the reaction HCOOH* → HCO* + OH* on Ru(0001) precovered with 1.9 (EtCp) per nm², 1.59 nm² cell by RPBE//rev-vdW-DF2 → forward activation barrier from the adsorbed reactant 0.55 eV
scission of surface-bound CCCCC into surface-bound CCCC and a carbon adatom on Mo(321) by r2SCAN+rVV10//rev-vdW-DF2 (remark: the same calculation in rev-vdW-DF2 missed its lab check) → forward activation barrier from the adsorbed reactant 0.75 eV